DFT results

According to r²SCAN, TlMoO3 in Pm-3m has an energy of formation of -1.7 eV/atom.